Simulation summary

When a Pt atom (bonded to 4 C, and to 2 O of the surface) of intact adsorbed Pt(MeCp)Me3 on amorphous InGaZnO4 with 6.9 OH per nm² (coverage 0.86 per nm²) is calculated with PBEsol ΔSCF on r2SCAN+rVV10 geometries (remark: not checked against measurements; one small patch, and a learned potential made the glass; the surface is metastable, as it has a lower form; partly dissociated, with a bond stretched by over 18%; a bond of the surface opens; less sure for a transition metal in a compound), the core-level Pt 4f7/2 binding-energy shift (relative to Pt bonded to 8 C in gaseous Pt(MeCp)Me3) is -0.82 eV.

We ran HSE06 ΔSCF on r2SCAN+rVV10 geometries on a Pt atom (bonded to 5 C, and to N of the surface) of intact adsorbed Pt(MeCp)Me3 on clean β-Si3N4(0001) surface (coverage 0.67 per nm²) (remark: not checked against measurements; the surface is metastable, as it has a lower form; partly dissociated, with a bond stretched by over 18%; at best metastable, as a reacted form is lower; less sure for a transition metal in a compound) and found that its core-level Pt 4f7/2 binding-energy shift (relative to Pt bonded to 8 C in gaseous Pt(MeCp)Me3) is 0.68 eV.

When a Pt atom (bonded to 5 C, and to Si of the surface) of intact adsorbed Pt(MeCp)Me3 on bare Si(100), with buckled dimers (p(2×2)) (coverage 0.85 per nm²) is calculated with PBEsol ΔSCF on r2SCAN+rVV10 geometries (remark: not checked against measurements; partly dissociated, with a bond stretched by over 18%; at best metastable, as a reacted form is lower; less sure for a transition metal in a compound), the core-level Pt 4f7/2 binding-energy shift (relative to Pt bonded to 8 C in gaseous Pt(MeCp)Me3) is -1.04 eV.